DFT results

Task: estimate the HSE06 result for a Ga dangling bond (backed by three As) with added OH near the interface of Al2O3 on In0.5Ga0.5As(110) (depth 0.8 Å in In0.5Ga0.5As, interface 2 = lower (110) In0.5Ga0.5As face meeting Al2O3) (remark: one site in one model; shallow levels aren't counted; a lower structure may be missing; the passivant also bonds to other atoms; includes a wider rearrangement of the stack).
Answer: stable charge across the gap of In0.5Ga0.5As 0.00 e